Simulation summary

Calculations on the 99Ru Mössbauer spectrum of ScTiRuRh in P4mm with r2SCAN meta-GGA yield an isomer shift against Ru metal (Ru) of -0.01 mm/s, a quadrupole coupling (Ru) of 0.24 mm/s, a field gradient Vzz (Ru) of 3.07 ×10²¹ V/m² and a field gradient's asymmetry (Ru) of 0.00.